Calculations on the product complex (PC) for the ligand exchange VCl4(g) + Zn(C2H5)2(g) → V(C2H5)Cl3(g) + Zn(C2H5)Cl(g) (doublet state) with ωB97X-D3(BJ) yield a Cl-Zn Mayer bond order (shorter additional bond between the two reactants) of 0.34, a Cl-Zn distance (longer additional bond between the two reactants) of 2.52 Å, a Cl-Zn Mayer bond order (longer additional bond between the two reactants) of 0.32, a total Hirshfeld charge on the first reactant's atoms of -0.34 e and a net spin population on the first reactant's atoms of 1.15.